First-principles data

[r2SCAN+rVV10] chromium tribromide (CrBr3) [R-3]: unit-cell edge length a = 6.327 Å, unit-cell parameter c = 18.32 Å [experiment: a = 6.26, c = 18.2 Å (hexagonal cell)]